Calculated properties

Within r²SCAN, monoclinic zirconium oxide (ZrO2) (P2_1/m) is found to have a calculated bandgap of 4.52 eV. In experiments on ZrO2 (phase not stated), the band gap is 5.8 eV.
monoclinic BaH2S4(100) surface (P2_1) was studied in r²SCAN+rVV10 (remark: about 0.6 eV more on a face of like energy), where its semilocal EA equals 3.03 eV and its ionisation potential from a semi-local functional equals 4.76 eV.
The (211) surface of Sr8Sn7AsO24 (P1) was studied in r²SCAN (remark: may be polar), where its E_surf equals 1.21 J m⁻².
Within r²SCAN, tetragonal intermetallic La4PaNb10Al20 (I4/m) is found to have a D_calc of 5.57 g cm⁻³, an E_hull (compound itself excluded from the hull) of 59 meV/atom, an E_coh per atom of 4.91 eV atom⁻¹ and a density of states at the Fermi level of 0.61 per eV per atom.